First-principles data

optB88-vdW//rev-vdW-DF2 predicts that CHC on Mo(321) (surface cell area 1.11 nm²) has a mean energy of formation per adsorbate from CH4(g) and H2(g) at 9.0 per nm² of 1.97 eV and a mean energy of formation per adsorbate from CH4(g) and H2(g) at 10.8 per nm² of 2.34 eV.
RPBE on r2SCAN+rVV10 geometries gives a shorted ferroelectric capacitor with P4mm PbTiO3(001) meeting the terminal Co plane of CoAl(001) at both interfaces (film: 17 cation layers, termination: TiO2, electrodes: CoAl (CsCl prototype) strained to the film, model: abrupt single-domain) (remark: not checked against measurements; carriers spilled into the film in r2SCAN+rVV10, so barriers and fields reflect a pinned band edge, not the interface) an out-of-plane electric field Ez inside the film (negative if antiparallel to P) of -3.2 MV/cm.
r2SCAN-D4/SMD//B3LYP-D4 gives CH3C(O)OOH + Si(OH)2(SiH3)2 → CH3COOH + Si(OH)2(SiH3)(OSiH3) (in water) (solutes in molecular (undissociated) form, 1 M in pure water, implicit solvation only) (remark: checked against only a few measurements) a change in Gibbs energy on reaction at 25 °C of -528.8 kJ mol⁻¹.
r2SCAN with semicore states predicts that an O atom (bonded to 1 In and 3 Zn at 1.94 to 2.21 Å) in amorphous In-Ga-Zn oxide (In:Ga:Zn = 1:1:2) (defect-free, quenched sample 4) (remark: such values missed their lab check; a learned potential made the glass) has a ¹⁷O quadrupolar coupling constant C_Q of 1.59 MHz.
B3LYP-D4/C-PCM with no outer waters predicts that aqueous [Ru(NH3)5(H2O)]²⁺ (octahedral, singlet) has a shortest bond length from Ru to ammonia of 2.114 Å, a longest bond length from Ru to ammonia of 2.150 Å and a Ru–O(water) bond distance of 2.209 Å.
r2SCAN meta-GGA predicts that cubic Au (space group Fm-3m, #225) (under uniaxial tension along [111], all other stress components relaxed) has a true stress at 1% tensile strain of 0.68 GPa, a true stress at 2.5% tensile strain of 1.76 GPa and a true stress at 5% tensile strain of 3.51 GPa.
rev-vdW-DF2 gives CH3OH(ads) → CH3(ads) + OH(ads) on F-covered Ir(111), initial F coverage 13.6 atoms nm⁻² (surface cell area 1.03 nm²) (remark: this method missed its lab check on clean surfaces' barriers; any barrier to entering the layer is left out; only an estimate, as no saddle converged) an apparent activation energy relative to the gas-phase reactant of -0.66 eV.
PBE0-D3(BJ)//ωB97X-D3(BJ) gives the ionizing collision of an electron with a free CHFBr molecule producing CHF + Br⁺ + 2e (remark: not checked against measurements) a 0 K thermochemical threshold energy of 14.86 eV.
r2SCAN+rVV10 gives rutile-type TiO2 ((001) film at 50% of the full misfit strain on SnO2, space group I-4) (remark: not checked against measurements; its symmetry isn't settled) a ΔE_strain relative to the unstrained structure of 21.8 meV per formula unit, an avg. in-plane stress (tensile +, compressive −) of 5.8 GPa and a biaxial misfit strain (+ tensile, − compressive) of 1.78 %.
one-shot HSE06 on r2SCAN+rVV10 orbitals and geometries predicts that I41/amd TiO2 (anatase) as a freestanding (112) slab 6 cation layers thick (without adsorbed species) (remark: not checked against measurements; these methods wrongly put other TiO2 phases below rutile) has a formation energy from the bulk rutile polymorph (P42/mnm) of 169.9 meV per cation and a parent-crystal energy referenced to the bulk P42/mnm rutile phase of -90.5 meV per cation.
RPBE on r2SCAN geometries gives slip by 1/3[11-2-3] on (01-11) in HfB2 (space group P6/mmm) (between atomic planes 1.43 Å apart) (remark: not checked against measurements) an unstable stacking fault energy γ_usf with relaxation only normal to the slip plane of 4040 mJ/m².
ωB97X-D3(BJ) predicts that the transition state of the gas-phase protolysis Ni(tmeda)Cl2 + HI → Ni(tmeda)ClI + HCl (triplet path; tmeda: tetramethylethylenediamine) has a length of the forming H–Cl bond of 1.59 Å and a Mayer bond order (MBO) of the H–Cl bond being formed of 0.39.
a collision-limit estimate on ωB97M(2)//PBE0-D3(BJ) predicts that the gas-phase reaction AlH2(NMe2) → AlH2 + NMe2 (remark: not checked against measurements) has a log10 of an upper bound on the high-pressure rate constant in s⁻¹ at 200 °C of -25.6, a log10 of an upper bound on the high-pressure rate constant in s⁻¹ at 300 °C of -17.8 and a log10 of an upper bound on the high-pressure rate constant in s⁻¹ at 400 °C of -12.4.
B2GP-PLYP-D3(BJ)//ωB97X-D3(BJ) predicts that the gas-phase dissociative electron attachment e⁻ + GeMeF3 → GeF3 + CH3⁻ (remark: not checked against measurements) has a 0 K thermochemical threshold energy of 3.71 eV.
ωB97X-D3(BJ) gives the transition state of the gas-phase reaction Hf(N(CH3)2)3Cp + Si(OH)(NH2)3 → Hf(OSi(NH2)3)(N(CH3)2)3 + CpH (singlet path; second reactant: a molecular model of a silanol on nitride; surface modeled: silicon nitride) (remark: another of the model's groups binds in the highest saddle, which may lie too low) a length of the forming H–C bond of 1.41 Å and a Mayer bond order (MBO) of the H–C bond being formed of 0.49.
r2SCAN+rVV10 gives the reaction O-H* + MgCp2 → O-Mg(C5H5)* + CpH (first ligand exchange) on hydroxylated (0001) surface of α-Al2O3 with a bridging OH density of 15.3 nm⁻² (1.37 nm² surface cell) a d(Mg-O) of the new bond, product of 2.02 Å.